(101) surface of α-cristobalite SiO<sub>2</sub> with 4.9 Q³ silanols/nm², band of the Si-O stretch of OH bonded to Si (mixed with the bend of OH bonded to Si; motion of the slab's own bonds; one mode per cell) at the reacting site after the step O-MoOCl3* + H2S → O-MoOCl2(SH)* + HCl (earlier: MoOCl4 binds at O-H and loses Cl as HCl), 1.6 nm² surface cell / PBEsol (remark: not checked against measurements; the product may have lower forms; rough, from few k-points) / sum of the two in-plane components of the infrared intensity per cell: 16 km/mol
interstitial O near the a-HfO<sub>2</sub>/a-In<sub>3</sub>GaZn<sub>2</sub>O<sub>8</sub> interface, depth of 5.4 Å in amorphous In<sub>3</sub>GaZn<sub>2</sub>O<sub>8</sub> from interface 2, 2 O neighbor(s) in charge state +2, 2 In and 1 Zn neighbor(s) in charge state -2 / HSE06 (remark: one site in one model; a metastable level; the glass itself may hold the carrier; its depth differs with its charge; this method missed its lab check) / thermodynamic charge-state transition energy (+1/0) measured from the valence band top of amorphous HfO<sub>2</sub>: 0.80 eV / E<sub>C</sub> − E<sub>t</sub> (+1/0, a-HfO<sub>2</sub>): 4.75 eV
bare TiO<sub>2</sub>(110) in the rutile structure, ordered monolayer of the carboxylic acid C3H6O2 (R-COOH → RCOO* + H*, R = ethyl, H* on a surface anion), areal density 2.61 nm⁻², 1-molecule supercell / optB88-vdW on rev-vdW-DF2 geometries (remark: this kind of calculation missed its lab check; sensitive to the slab's thickness; such changes were mostly too negative) / coating-induced vacuum level shift without band bending: -1.63 eV
Al (Fm-3m), Re on Al's site at the 1/2⟨110⟩ 60° dislocation, Burgers vector 1/2⟨110⟩, line along ⟨110⟩, glide plane (111), one defect per 8.5 Å of line / PBEsol / distance between Re and its closest neighboring atom in the bulk: 2.75 angstrom / Löwdin charge of Re in the bulk: 0.10 e
indium gallium oxide (amorphous, 1 In per 2 Ga), Ga atom (bonded to 4 O; 3.92 Å from the defect) at interstitial H (charge -1; as H on metal; nearest metals In at 1.7 Å, In at 2.3 Å, Ga at 3.0 Å, In at 3.1 Å and Ga at 3.1 Å) / r2SCAN (remark: such values missed their lab check; a learned potential made the glass; usually not the lowest form at this charge; the sign means little, as η is near 1) / quadrupole interaction constant C_Q of the ⁷¹Ga nucleus: 18.1 MHz / quadrupolar asymmetry: 0.97
thermal ALD of CuAl2 on Al-terminated θ-CuAl2(001) from Cu(P(CH3)3)Cp, then Al(N(CH3)2)3, then H2, doses: 10 Pa for 2 s then 100 Pa for 10 s then 100 Pa for 10 s, with 5 s purges / a mean-field microkinetic model on RPBE//rev-vdW-DF2 (worse than guessing on published processes) (remark: this model missed its lab check; the precursor already loosens a ligand as it lands; the model has no sink for the precursor's carbon, so any that stays limits growth; saturation is unsure, as dense layers rebuild the surface; no growth of CuAl2, with solid C favoured; that may be false, as this functional puts deposition too far uphill; not yet steady; a gap in growth may be false, as a full layer can jam in the model) / net Cu growth per cycle at 200 °C: -0.0095 atoms/nm²
zinc-blende AlAs (F-43m), O on As's site, net spin 0 μB at charge +1 and 1 μB at charge 0 / HSE06 (remark: other motions may carry the capture; such barriers missed their lab check, and real ones can be far lower) / Marcus barrier for electron capture in charge state +1: 0.02 eV
amorphous In-Ga-Zn-O (In:Ga:Zn = 2:3:1), Ga atom (bonded to 4 O; 3.46 Å from the defect) at interstitial H (charge -1; as H on metal; nearest metals In at 1.9 Å, In at 2.0 Å, Ga at 3.0 Å, Ga at 3.2 Å and In at 3.4 Å) / LAK on r2SCAN geometries (remark: such values missed their lab check; a learned potential made the glass; the structure isn't a minimum in HSE06; usually not the lowest form at this charge) / quadrupole interaction constant C_Q of the ⁷¹Ga nucleus: 16.4 MHz